Computed values

- cuprite dicopper oxide, Sc on the Cu site (Sc_Cu): r²SCAN Bader charge of the Sc atom (defect charge +2) 1.96 e, Bader charge of the Sc atom (defect charge +1) 1.95 e, Bader charge of the Sc atom (defect charge 0) 1.94 e
- ScF3(100), fivefold site, top Sc atom (originally bonded to 5 F) carrying 1 THF, cell area 1.62 nm²: r²SCAN+rVV10 (remark: includes a rearrangement of the surface) Bader charge of the Sc atom 2.27 e, total Bader charge of the ligands 0.11 e, outward displacement of the Sc atom 0.11 Å, length of the Sc atom's shortest bond to the surface 2.00 Å, number of the Sc atom's remaining bonds to the surface 5